Simulation summary

r²SCAN gives hexagonal Mg$_{2}$NiAl$_{3}$ (space group P6$_{3}$/mmc) a permittivity at 633 nm (ε1) of -11 and a permittivity at 633 nm (ε2) of 33.
r²SCAN gives trigonal Rh$_{3}$Zn$_{2}$Sb (space group P$\bar{3}$m1) a bulk modulus of 187 GPa.
r²SCAN predicts that hexagonal Sc$_{2}$Si (space group P$\bar{6}$2m) has a plasma frequency of 1.95 eV, a rms Fermi velocity of 2.42 ×10⁵ m/s, a resistivity times mean free path of 34.3 ×10⁻¹⁶ Ω m², a lowest plasma frequency of 1.31 eV, a highest plasma frequency of 2.83 eV and a resistivity times mean free path along best axis of 16.8 ×10⁻¹⁶ Ω m².
r²SCAN gives orthorhombic La$_{2}$MgIr$_{2}$Al (space group Ibam) an elastic constant (C44) of 29.5 GPa, an elastic constant (C55) of 31.7 GPa and an elastic constant (C66) of 31.0 GPa.
r²SCAN predicts that orthorhombic Sr$_{5}$Pt$_{4}$ (space group Pnma) has a nearest neighbours (Pt–Pt) of 2.69 Å and a nearest neighbours (Sr–Pt) of 3.02 Å.
r²SCAN+U predicts that triclinic SrFe$_{2}$IrO$_{6}$(O$_{2}$) (space group P$\bar{1}$) has a states at the Fermi level per eV per atom of its element (Sr 4d) of 0.008, a states at the Fermi level per eV per atom of its element (Fe 3d) of 0.009, a states at the Fermi level per eV per atom of its element (Ir 5d) of 0.29 and a states at the Fermi level per eV per atom of its element (O 2p) of 0.056.
r²SCAN+U predicts that monoclinic FeV$_{3}$O$_{8}$ (space group C2) has a volume of 22.5 Å³ per atom.
r²SCAN gives rhombohedral Hf$_{3}$WFe$_{8}$ (space group R3m) a nearest neighbours (Fe–Fe) of 2.44 Å, a nearest neighbours (Hf–Fe) of 2.83 Å and a nearest neighbours (W–Fe) of 2.84 Å.
r²SCAN+rVV10 predicts that monoclinic TlRhCl$_{6}$ (space group C2) has a formation energy of -0.96 eV per atom.
r²SCAN+U gives rhombohedral ZnCr$_{2}$TiO$_{6}$ (space group R3) a bulk over shear modulus of 2.27, a longitudinal sound speed of 8.07 km/s, a transverse sound speed of 4.25 km/s, a mean sound speed of 4.75 km/s, a Debye temperature of 656 K and a minimum lattice thermal conductivity of 2.0 W/(m K).
r²SCAN predicts that Sr2Cu2GaAlO7 (space group Ima2) has an energy above hull of 78 meV/atom, a cohesive energy of 5.10 eV/atom and a density of 5.29 g/cm³.
r²SCAN gives trigonal Ca$_{3}$Au$_{4}$Zn$_{2}$In$_{2}$ (space group P$\bar{3}$m1) an absorption of a small sphere in water (400 to 700 nm) of 18 μm²/μm³ and an absorption of a small sphere in water (700 to 1350 nm) of 6.1 μm²/μm³.
r²SCAN gives monoclinic W$_{5}$Mo$_{7}$ (space group P2/m) a unscreened plasma energy of free electrons of 7.72 eV, a lowest plasmon of 10.84 eV, a sunlight absorbed by an opaque piece of 36 %, a daylight through a 10 nm film of 15 %, a width of hyperbolic range of 0.00 eV and a mean interband ε2 from 800 to 2500 nm of 21.
r²SCAN predicts that tetragonal CaAg$_{4}$In$_{6}$ (space group I$\bar{4}$2m) has a states at the Fermi level of 0.35 per eV per atom.
r²SCAN predicts that tetragonal CrPt$_{9}$Sb$_{2}$ (space group P4/mmm) has a field gradient Vzz (Cr) of -3.53 ×10²¹ V/m², a field gradient's asymmetry (Cr) of 0.00, a quadrupole coupling size (Cr) of 12.8 MHz, a highest NQR line (Cr) of 6.41 MHz, a field gradient Vzz (Sb) of 1.39 ×10²¹ V/m² and a field gradient's asymmetry (Sb) of 0.00.
r²SCAN gives BaCa2Ag4 (space group Immm) a permittivity at 633 nm (ε1) of -8.9 and a permittivity at 633 nm (ε2) of 8.2.
r²SCAN+rVV10 gives hexagonal SnNbTe$_{2}$ (space group P$\bar{6}$m2) a nearest neighbours (Nb–Te) of 2.77 Å and a nearest neighbours (Sn–Te) of 3.13 Å.
r²SCAN+rVV10 predicts that V2MoTe6 (space group C2/m) has a states at Fermi level with spin-orbit coupling of 0.19 per eV per atom.
r²SCAN gives tetragonal ZrTa$_{2}$Al (space group P4mm) a quadrupole coupling size (Al) of 3.32 MHz and a highest NQR line (Al) of 0.995 MHz.
r²SCAN+rVV10 predicts that K2Au2UTe4 (space group C2/m, #12) has an energy above hull of 25 meV/atom, a cohesive energy of 3.67 eV/atom, a density of 7.29 g/cm³ and a formation energy with spin-orbit coupling of -0.830 eV/atom.
r²SCAN predicts that orthorhombic Ca$_{3}$AgIn$_{2}$ (space group Cmmm) has an interband ε2 (0.5 eV) of 36, an interband ε2 (0.75 eV) of 24, an interband ε2 (1 eV) of 24, an interband ε2 (1.25 eV) of 13, an interband ε2 (1.5 eV) of 11 and an interband ε2 (2 eV) of 8.4.
r²SCAN gives cubic RhZn$_{3}$ (space group Pm$\bar{3}$m) a formation energy of -0.36 eV per atom.
r²SCAN gives orthorhombic Ag$_{14}$AlSi (space group Amm2) a resistivity times mean free path along worst axis of 15.9 ×10⁻¹⁶ Ω m².
r²SCAN+rVV10 predicts that monoclinic Y$_{2}$Br$_{3}$ (space group C2/m) has a computed least direct gap of 0.92 eV.